Tc4As3 (Pnma) / r2SCAN / K_0 193 GPa
YMn₃O₅ (P3m1) / r2SCAN / ΔH_f -2.51 eV atom⁻¹
LuMnMoO₄ (Imma) / r2SCAN+U / calculated minimum direct energy gap 2.76 eV
SnMo₆S₈ Chevrel phase / r2SCAN+rVV10 / calculated E_gap 0.00 eV; vs observed: band gap = 0 eV (Chevrel phase, rhombohedral, a metal, no gap)